First-principles data

| Crystal | Symmetry | Theory | Computed VBM–CBM gap [eV] |
|---|---|---|---|
| tetragonal Ag$_2$NbO$_4$Rb | I$\bar{4}$2m | hybrid DFT (HSE06) | 2.68 |
| rhombohedral IO$_3$RbSb$_2$ | R3m | hybrid DFT (HSE06) | 3.41 |
| Lu4Ru7Ge6 | Im-3m | DFT (r2SCAN) | 0.00 |
| Cu3S2 | P-1 | DFT (r2SCAN) | 0.00 |
| orthorhombic AsO$_4$Yb | Cmcm | hybrid DFT (HSE06) | 4.35 |
| Bi3Te3BrCl2 | P31m | hybrid DFT (HSE06) | 1.81 |
| Rb3AcV2O8 | P-3m1 | hybrid DFT (HSE06) | 5.20 |
| monoclinic CuLa$_5$S$_4$ | Cm | DFT (r2SCAN) | 0.00 |